PBEsol predicts that GeSi3O8 (Immm) (-3% uniaxial strain along [010]) (remark: doubtful) has a strain energy per atom of 13.27 meV/atom.
PBEsol predicts that InBPSb (R3m, No. 160) (pressurized to 3 GPa) has an atomic volume of 20.8 Å3/atom.